Simulation summary

Q: What does RPBE-D3(0) on r2SCAN+rVV10 geometries give for a lone HF molecule on substrate-free graphene with a C6 ring vacancy whose 6 perimeter carbon sites are occupied by oxygen (remark: r2SCAN+rVV10 missed its lab check on the few such cases measured; partly strain, at r2SCAN+rVV10's lattice constant; only a gas that has settled in a well meets a barrier)?
A: The permeation TS energy (gas-phase reference) is -0.018 eV.